| Crystal | Space group | Case | Theory | Remark | Result |
|---|---|---|---|---|---|
| K4Cu2AsSb | Amm2, #38 | carbon at the arsenic position, 1 in 4 | HSE06 | doubtful | theoretical max. energy gap near EF 0.992 eV |
| Mg2Ru2P | P4/mbm | - | PBEsol | - | bulk elastic modulus 143 GPa |